Simulation summary

Crystal	Case	Method	Remark	Ir 4f7/2 binding energy (referenced to the Fermi level, calibrated to one measured line) [eV]	Ir 4f7/2 CLS relative to the substrate component [eV]
bare Ir(111) slab	surface Ir atom (bonded to 9 Ir, and to C and Co of the adsorbate; 0.1 Å above the adsorbate-free surface's top heavy atom) beside intact adsorbed CoCp2, coverage 0.98 per nm²	RPBE ΔSCF on r2SCAN+rVV10 geometries	its lab check passed, but had no case like this; partly dissociated, with a bond stretched by over 18%; may be in another magnetic state	60.45	-0.36